r2SCAN+DMFT on the frontier bands at 600 K with U = 2.3 eV and J = 0.28 eV gives Ru2SrO6 [P-31m] (u: 2.3, j: 0.28, bands: r2scan, kelvin: 600) an instantaneous local moment along one axis by DMFT on the frontier bands of 2.85 μB.